Simulation summary

CuNiF5 (Immm) was studied in r²SCAN+U, where its field gradient Vzz (Cu) equals -2.58 ×10²¹ V/m², its field gradient's asymmetry (Cu) equals 0.31, its quadrupole coupling size (Cu) equals 13.7 MHz, its highest NQR line (Cu) equals 6.97 MHz, its field gradient Vzz (Ni) equals -9.23 ×10²¹ V/m² and its field gradient's asymmetry (Ni) equals 0.15.
La3Pt2In3 (P-62m) was studied in r2SCAN meta-GGA, where its electrons per atom (filled shells, La 5d) equals 2.1, its band centre from the Fermi level (filled shells, La 5d) equals -2.48 eV, its electrons per atom (filled shells, La 4f) equals 0.2, its band centre from the Fermi level (filled shells, La 4f) equals -1.87 eV, its electrons per atom (filled shells, Pt 5d) equals 8.9 and its band centre from the Fermi level (filled shells, Pt 5d) equals -3.24 eV.
Cu2Mn3Cr(PO4)6 (P1) was studied in r²SCAN+U, where its mean Bader basin volume (Cu) equals 10.4 Å³, its mean Bader basin volume (Mn) equals 6.9 Å³, its mean Bader basin volume (Cr) equals 7.5 Å³, its mean Bader basin volume (P) equals 2.8 Å³ and its mean Bader basin volume (O) equals 14.5 Å³.
NiMn3O8 (R-3m) was studied in r²SCAN+U, where its mean Bader charge (Ni) equals 1.53 e, its mean Bader charge (Mn) equals 1.99 e and its mean Bader charge (O) equals -0.94 e.
Within r2SCAN meta-GGA, PdAuO2 (C2/m) is found to have a volume of 14 Å³/atom.
STAS (Sr3Al3TaSi2O14) was studied in r2SCAN meta-GGA, where its electrons per atom (filled shells, Al 3p) equals 0.7, its band centre from the valence band top (filled shells, Al 3p) equals -3.40 eV, its electrons per atom (filled shells, Ta 5d) equals 2.3, its band centre from the valence band top (filled shells, Ta 5d) equals -3.37 eV, its electrons per atom (filled shells, Si 3p) equals 0.9 and its band centre from the valence band top (filled shells, Si 3p) equals -3.87 eV.
YAsO3 (R-3) was studied in r²SCAN+rVV10 shifted to the HSE06 gap, where its onset of direct absorption at 1 per μm equals 5.71 eV, its calculated onset above band gap equals 0.08 eV, its onset of direct absorption at 10 per μm equals 5.77 eV, its direct absorption at 589 nm equals 0.00 per μm and its efficiency of an ideal solar cell 0.5 μm thick by direct absorption equals 0.0 %.
NiV3O8 (P1) was studied in r²SCAN+U, where its mean spins with what they induce (Ni) equals 2 μB.
V6GaSi (Amm2) was studied in r2SCAN meta-GGA, where its plasma frequency equals 2.17 eV, its rms Fermi velocity equals 2.24 ×10⁵ m/s, its resistivity times mean free path equals 24.9 ×10⁻¹⁶ Ω m², its lowest plasma frequency equals 1.59 eV, its highest plasma frequency equals 2.81 eV and its resistivity times mean free path along best axis equals 15.5 ×10⁻¹⁶ Ω m².
Within r²SCAN+rVV10, CuC2S2O6F6 (cupric triflate) (P-1) is found to have an elastic constant (C45) of 1.2 GPa, an elastic constant (C46) of -1.1 GPa and an elastic constant (C56) of -0.3 GPa.
Within HSE06 hybrid DFT, Mn2O3 (R-3) is found to have a calculated least direct gap of 2.34 eV. Experimentally, Mn2O3 (ζ, perovskite, P-1) has a band gap of 0.45 eV (direct).
SrAg(CO3)2 (C2/c) was studied in r2SCAN meta-GGA, where its electron density of states mass equals 3.6 m_e, its effective density of conduction states at 300 K equals 1.7e+20 per cm³, its distance to the next conduction band of its spin equals 3.82 eV, its hole mass equals 2.9 m_e, its hole density of states mass equals 4.7 m_e and its effective density of valence states at 300 K equals 2.6e+20 per cm³.
Within r2SCAN meta-GGA, V3Fe (P4/mmm) is found to have a net magnetic moment of 0.0 μB/atom.
BaCa2ZnF8 (P-1) was studied in r2SCAN meta-GGA, where its distance to the next valence band equals 0.68 eV.
BiMnVO5 (P-1) was studied in r²SCAN+U, where its electrons per atom (filled shells, Bi 6s) equals 1.7, its band centre from the valence band top (filled shells, Bi 6s) equals -9.67 eV, its electrons per atom (filled shells, Bi 6p) equals 1.3, its band centre from the valence band top (filled shells, Bi 6p) equals -5.11 eV, its electrons per atom (filled shells, Mn 3d) equals 5.1 and its band centre from the valence band top (filled shells, Mn 3d) equals -2.87 eV.
Within r2SCAN meta-GGA, Mg2Au5Ga (I4/mmm) is found to have a mean Bader charge (Mg) of 1.64 e, a mean Bader charge (Au) of -0.72 e and a mean Bader charge (Ga) of 0.31 e.
Within r2SCAN meta-GGA, BaAgGa2Ge (Imm2) is found to have a mean interband ε2 from 800 to 2500 nm of 29.
Within r²SCAN+rVV10 shifted to the HSE06 gap, CdZnSe2 (Pnma) is found to have a refractive index at 589 nm (along a) of 2.85, a refractive index at 589 nm (along b) of 2.99 and a refractive index at 589 nm (along c) of 2.94.
SrCa2Ni (Cmcm) was studied in r²SCAN+rVV10, where its field gradient Vzz (Sr) equals 3.56 ×10²¹ V/m², its field gradient's asymmetry (Sr) equals 0.65, its quadrupole coupling size (Sr) equals 26.3 MHz, its highest NQR line (Sr) equals 4.23 MHz, its field gradient Vzz (Ca) equals 0.91 ×10²¹ V/m² and its field gradient's asymmetry (Ca) equals 0.24.
Within r²SCAN+rVV10, Ba2N (dibarium nitride) (P-3m1) is found to have a mean Bader charge (Ba) of 0.95 e and a mean Bader charge (N) of -1.81 e.
Within r2SCAN meta-GGA, ErB2C2 (P4/mbm) is found to have a permittivity at 633 nm (ε1) of 0.66 and a permittivity at 633 nm (ε2) of 6.4.
Within HSE06 hybrid DFT, CdInCrO4 (Imma) is found to have a sizes of the largest moments within atomic spheres (Cr) of 2.51 μB.
Within r2SCAN meta-GGA, NaCoSeS (R3m) is found to have a volume of 18 Å³/atom.
Within HSE06 hybrid DFT, K2Pt(CN)4 (Pccn) is found to have a calculated band gap of 3.2 eV.